Ga<sub>4</sub>Ni<sub>9</sub>Mn<sub>3</sub> (P4/mmm, tetragonal) (+0.8% equibiaxial strain in (001)) was studied in PBE, where its ε<sub>⊥</sub> (normal to the (001) plane) equals -1.178 %.
ordered Hf<sub>0.5</sub>Zr<sub>0.5</sub>SiO<sub>4</sub> (I-4m2, tetragonal) (+0.8% equibiaxial strain in (001)) was studied in PBE, where its ε<sub>⊥</sub> (normal to the (001) plane) equals -0.489 %.
NiFe<sub>2</sub> (I4/mmm, tetragonal) (-1.6% equibiaxial strain in (001)) was studied in PBE, where its ε<sub>⊥</sub> (normal to the (001) plane) equals 1.446 %.
Bi<sub>2</sub>Pt (I4/mmm, tetragonal) (+2% equibiaxial strain in (001)) was studied in PBE+D3(BJ), where its ε<sub>⊥</sub> (normal to the (001) plane) equals -2.398 %.
PtFe<sub>2</sub>Ru (P4/mmm, tetragonal) (+1% equibiaxial strain in (001)) was studied in PBEsol, where its ε<sub>⊥</sub> (normal to the (001) plane) equals -1.202 %.
Within PBEsol, ZrNbO<sub>4</sub> (P-4m2, tetragonal) (+2.4% equibiaxial strain in (001)) is found to have an ε<sub>⊥</sub> (normal to the (001) plane) of -1.109 %.
Within PBEsol, ordered Zr<sub>0.5</sub>Hf<sub>0.5</sub>O<sub>2</sub> (P-4m2, tetragonal) (+2% equibiaxial strain in (001)) is found to have an ε<sub>⊥</sub> (normal to the (001) plane) of -0.755 %.
MoSiC<sub>2</sub> (P-4m2, tetragonal) (+2% equibiaxial strain in (001)) was studied in PBEsol, where its ε<sub>⊥</sub> (normal to the (001) plane) equals -1.978 %.
Within PBEsol, chalcopyrite GaAgSe<sub>2</sub> (I-42d, tetragonal) (+1.5% equibiaxial strain in (001)) is found to have an ε<sub>⊥</sub> (normal to the (001) plane) of -2.246 %.
BaSrHf2O6 (P4/mmm) (-0.5% biaxial strain in the (001) plane) was studied in PBEsol, where its ε<sub>⊥</sub> (normal to the (001) plane) equals 0.230 %.